We ran MACE-MPA-0 (machine-learned potential) on quartz (silicon(IV) oxide) (P3121, no. 152) and found that its energy relative to the P41212 phase is 8.87 meV/atom.